Calculated properties

N2O/Ir(111), clean surface, coverage 0.98 per nm², intact | r²SCAN+rVV10 (remark: at best metastable, as a reacted form is lower in r2SCAN+rVV10) | total Bader charge summed over the adsorbate atoms, net of nuclear charge: -0.66 e | ΔΦ_ads: 0.33 eV
anatase polymorph of TiO2 with substitution of 1 Ti by Ta and 1 O by N in every 16 formula units, lowest arrangement found, stress-free, space group Pm, the ideal anatase cell's axes a ≤ b | LDA (remark: the same calculation in PBEsol on the r2SCAN+rVV10 structure missed its lab check) | high-frequency dielectric constant along a: 6.83 | ion-clamped dielectric constant along b: 7.11 | optical dielectric constant along the c axis: 6.33
hydroxylated α-Al2O3(0001), with 5.1 terminal OH and 5.1 bridging OH per nm², band of the O-H stretch of OH bonded to three Al (7 modes per cell), 1.4 nm² cell | r²SCAN+rVV10 (remark: such values missed their lab check in r2SCAN+rVV10) | intensity-weighted average harmonic wavenumber: 3625 cm⁻¹ | fundamental frequency in the Morse oscillator model: 3430 cm⁻¹ | harmonic wavenumber after deuteration (H → D): 2638 cm⁻¹
interstitial O in a non-crystalline In-Ga-Zn mixed oxide (In:Ga:Zn = 2:3:1 by moles of metal), at a site where it rests at charge 0 as a peroxide ion, with O bonded to Ga at 1.91 Å, In at 2.13 Å, and O bonded to Zn at 2.05 Å, In at 2.25 Å, In at 2.62 Å, Fermi level at the conduction band minimum, against ½O2 | r²SCAN (remark: a learned potential made the glass; not checked against measurements, and a related check on crystals missed; one site in one model) | formation energy of the defect in the 0 charge state: 0.86 eV | formation energy of the defect in the -2 charge state: -1.01 eV
gas-phase ion-pair formation e⁻ + Se(NH2)(NEtMe) → Se(NH2)⁻ + NEtMe⁺ (rearranged) + e⁻ | CCSD(T)//ωB97X-D3(BJ) (remark: not checked against measurements) | thermochemical onset at 0 K: 5.83 eV
an extra Sn atom in hydrogenated amorphous silicon nitride (SiN:H) with 20% H, mean over cells' lowest sites | DD-PBE0 on r²SCAN geometries (remark: not checked against measurements; the glass is a bond-switching model; the guest binds to a flaw of the glass in some cells) | transition level ε(4+/2+) measured from the VBM: 0.80 eV | transition level ε(2+/0) measured from the VBM: 2.71 eV
amorphous SiO2 film surface with an areal OH density of 4.1/nm², reaction C4H12NSi* + H2O → C4H13NOSi + H* at a full inhibitor layer of bis(dimethylamino)dimethylsilane (bound by SiMe2(NMe2)2 + H* → SiC4H12N* + C2H7N; 2.1 per nm²), 1.45 nm² cell | HSE06-D3(BJ)//r²SCAN+rVV10 (remark: r2SCAN+rVV10 missed its lab check on layers' densities and losses; one patch of a glass that a learned potential made; the slab has a lower form) | Ea from the adsorbed state: 1.56 eV | saddle-point energy relative to the isolated reactants: 0.97 eV | reaction energy with the products still adsorbed, referenced to the separated reactants: -0.07 eV | reaction energy including product desorption, relative to the separated reactants: 0.63 eV | E_des of the gaseous product: 0.70 eV
near-interfacial V_O in an amorphous SiO2/InGaZnO4 bilayer, both layers amorphous, 1.3 Å into the amorphous InGaZnO4 from interface 1, total charge 0, reaction: the O vacancy + H2 → 2 H on its cations | HISS (remark: one path at one site in one model; not checked against measurements) | Ea,fwd: 0.82 eV | reverse barrier: 1.19 eV | ΔE_rxn: -0.37 eV